Within phonons alone in PBEsol, with the spins held in order, at 300 K, Pt13Fe3 (Amm2, orthorhombic) is found to have a phonon-limited mean free path of electrons at 300 K of 6.4 nm and a phonon-limited resistivity at 300 K of 28.18 μΩ cm.
Within hybrid DFT (HSE06), rhombohedral lead metaniobate (R3m, rhombohedral) is found to have a calculated least direct gap of 4.04 eV and a calculated band gap with spin-orbit coupling of 3.97 eV.
Within r2SCAN, from the optical spectrum, Ni16Sc6Si7 (Fm-3m, cubic) is found to have a plasma energy of the free electrons of 2.78 eV.
Within r2SCAN+rVV10, the (001) surface of BaSe3 (P-421m) is found to have a surface energy of 0.54 J/m².
Within DFT (r2SCAN), FeBi3O7 (P21, monoclinic) is found to have a volume of 13.9 Å³ per atom.
Co2HoSi2 (I4/mmm, tetragonal) was studied in r2SCAN+rVV10 (remark: 4f moments left out), where its net moment equals 0.00 μB per atom.
Within Boltzmann equation in r2SCAN, MoHfC2 (P63/mmc, hexagonal) (temperature: 300, grain: 20) (remark: without scattering by electrons; metallic, and in good metals electrons carry most of the heat; the lattice part leaves out scattering by electrons, so may be too high) is found to have a mean lattice thermal conductivity at 300 K by the Boltzmann equation in r2SCAN of 66.88 W/(m K), a lattice thermal conductivity in its worst direction at 300 K by the Boltzmann equation in r2SCAN of 34.57 W/(m K), a ratio of the best direction's lattice thermal conductivity to the worst's at 300 K by the Boltzmann equation in r2SCAN of 2.40 and a mean lattice thermal conductivity in r2SCAN at 300 K in grains of 20 nm of 10.54 W/(m K).
Within Boltzmann equation in the hybrid HSE06, with Ca's mass set to 112.4, Cu2CaO4 (I41/a, tetragonal) (temperature: 300, mass of: Ca, mass: 112.4) is found to have a mean lattice thermal conductivity at 300 K by the Boltzmann equation in HSE06, with one element's mass changed of 10.95 W/(m K), a lattice thermal conductivity in its best direction at 300 K by the Boltzmann equation in HSE06, with one element's mass changed of 13.13 W/(m K), a lattice thermal conductivity in its worst direction at 300 K by the Boltzmann equation in HSE06, with one element's mass changed of 9.86 W/(m K), a ratio of the best direction's lattice thermal conductivity to the worst's at 300 K by the Boltzmann equation in HSE06, with one element's mass changed of 1.33, a mean lattice thermal conductivity with one isotope of each element at 300 K by the Boltzmann equation in HSE06, with one element's mass changed of 11.15 W/(m K) and a mean width of the phonons, as a share of their frequency, at 300 K by the Boltzmann equation in HSE06, with one element's mass changed of 1.15 %.